Simulation summary

| formula | symmetry | functional | me* [m0] |
|---|---|---|---|
| BaTiP2O8 | P-3m1 | LDA+U | 1.05 |